Calculated properties

We ran r2SCAN+rVV10 on hexafluoroacetylacetone (enol) adsorbed on methylated amorphous SiO2 with 2.8 × 10¹⁴ Si-CH3/cm² and 1.4 × 10¹⁴ OH/cm² (SiOCH model) (1.45 nm² cell) (remark: one patch of a glass that a learned potential made; the slab may have a lower form) and found that its adsorption-induced change in cell dipole moment, positive with the positive end outward is 0.00 e Å, its adsorption-energy ZPE correction is 0.04 eV and its adsorption entropy ΔS_ads at 250 °C and 1 bar, harmonic approximation is -195 J/(mol K).

When thiophene adsorbed on bare Cu(111) surface (0.88 nm² cell) is calculated with r2SCAN+rVV10, the adsorption-induced change in cell dipole moment, positive with the positive end outward is 0.48 e Å, the work function change ΔΦ on adsorption is -0.96 eV, the adsorption-energy ZPE correction is 0.00 eV and the adsorption entropy ΔS_ads at 250 °C and 1 bar, harmonic approximation is -146 J/(mol K).

We ran r2SCAN+rVV10 on methanesulfonic acid adsorbed on amorphous Al2O3 surface bearing 7.2 OH groups per nm² (1.11 nm² cell) (remark: one patch of a glass that a learned potential made; the slab has a lower form) and found that its adsorption-induced change in cell dipole moment, positive with the positive end outward is 0.03 e Å, its adsorption-energy ZPE correction is 0.01 eV and its adsorption entropy ΔS_ads at 250 °C and 1 bar, harmonic approximation is -198 J/(mol K).